{"formula": "CoTiAl3", "sg": "P3m1", "xc": "EAM (force field)", "elastic constant C11 [GPa]": 51.56, "elastic constant C12 [GPa]": 75.54, "elastic constant C13 [GPa]": 47.60, "elastic constant C33 [GPa]": 107.4, "elastic constant C44 [GPa]": 9.38}
{"formula": "hexagonal VB2", "xc": "optB86b-vdW", "calculated band gap [eV]": 0.0, "measured": "band gap 0 eV (a metal, no gap)"}
{"formula": "rock salt SrS", "case": "pressurized to 4 GPa", "xc": "HSE06@PBE", "calculated band gap [eV]": 3.3, "measured": "SrS (face-centred cubic, Fm-3m) at ambient pressure: band gap 4.3 eV"}
{"formula": "TiAl3", "sg": "Cmmm", "xc": "DFT-r2SCAN", "volume [Å³ per atom]": 16}
{"formula": "GaAl2P3", "sg": "I-4m2", "case": "-0.8% uniaxial strain along [001]", "xc": "DFT (LDA)", "remark": "doubtful", "mean electron effective mass [electron masses]": 0.34}
{"formula": "H-phase Ti2AlN", "case": "pressurized to 10 GPa", "xc": "PW91", "volume [Å³ per atom]": 13}
{"formula": "NiGa2", "sg": "P-3m1", "case": "at the lattice parameters of NiAl2", "xc": "DFT-PBEsol", "mean distance to the nearest neighbour [Å]": 2.453, "mean distance from the Ga site to its 3 nearest neighbours [Å]": 2.453}
{"formula": "MgZnSSe", "sg": "Pmm2", "case": "+2.4% biaxial strain in the (010) plane", "xc": "DFT-PBEsol", "Poisson's ratio (Hill average)": 0.320, "longitudinal speed of sound in a polycrystal [km/s]": 4.805, "transverse speed of sound in a polycrystal [km/s]": 2.472, "elastic Debye temperature [K]": 289.6}
{"formula": "InAl2P2As", "sg": "I-4m2", "xc": "DFT-PBEsol", "lowest optical phonon at the zone centre (negative if imaginary) [cm⁻¹]": 77.78, "mean electronic relative permittivity": 9.534, "mean lattice thermal conductivity at 300 K [W/(m K)]": 25.09, "lattice thermal conductivity across the c axis at 300 K [W/(m K)]": 29.16, "mean lattice thermal conductivity at 300 K with a single isotope of each element [W/(m K)]": 25.15, "long-wavelength refractive index (mean over directions)": 3.088}
{"formula": "SnSi3", "sg": "Fmm2", "case": "+1% biaxial strain in the (001) plane", "xc": "DFT-PBEsol", "bulk modulus [GPa]": 66}
{"formula": "YMg2B6", "sg": "R-3m", "xc": "PET-OMAD-S (machine-learned potential)", "volume [Å³ per atom]": 10}
{"formula": "ScInN2", "sg": "R3m", "xc": "DFT-PBEsol", "formation energy [eV per atom]": -0.9}